Computed values

compound, symmetry, system, theory, remark, result
Cs2RbAgF6, Fm-3m, in the Cs2RbCuF6 lattice, MGGAC, "doubtful: a missing or small moment may come from starting with too little spin, or none", electronic DOS in a window of about ±0.2 eV centered on the Fermi energy 0.949 states/eV per atom
Pt2VS6, C2/m, -, DFT-LDA, -, electronic DOS in a window of about ±0.2 eV centered on the Fermi energy 0.477 states/eV per atom; spin polarisation in the vicinity of the Fermi level 93.82 %; maximum spin magnetic moment on a single atom 1.069 Bohr magnetons
NbRu3, I4/mmm, -3.6% uniaxial strain along [001], HSE, -, electronic DOS in a window of about ±0.2 eV centered on the Fermi energy 0.719 states/eV per atom; mean Fermi velocity ⟨v_F⟩ 6.302 10⁵ m/s
AgCu3Zn4, P4/mmm, "+1.5% [001] uniaxial strain, lateral dimensions fixed", DFT-LDA, -, electronic DOS in a window of about ±0.2 eV centered on the Fermi energy 0.255 states/eV per atom; energy relative to the unstrained structure 1.736 meV/atom; applied uniaxial stress (σ > 0 for tension) 2.796 GPa